DFT results

At the r2SCAN level, vacancy-assisted Ga migration in MoC (P6̄m2, no. 187) (on the Mo sublattice, in a pair with one Mo vacancy) shows a Bader charge of Ga (in the lowest state) of 0.69 e, a magnetic moment of Ga (in the lowest state) of 0 μB, a relaxation volume (in the lowest state) of -3.5 Å³, a shortest Ga-C distance (in the lowest state) of 2.18 Å and a shortest Ga-Mo distance (in the lowest state) of 2.78 Å.
At the r2SCAN level, C on O's site next to interstitial Li in beta-Ga2O3 (C2/m) (charge +1, on the O site with 3 Ga at 1.84 to 1.94 Å, atom: Ga with 3 O at 1.82 to 1.93 Å, 1 C at 1.93 Å and 1 Li at 2.47 Å, 1.9 Å from the defect) shows a Bader charge of Ga (ground state) of 1.66 e and a change in the Bader charge of Ga (from the perfect crystal) of -0.25 e.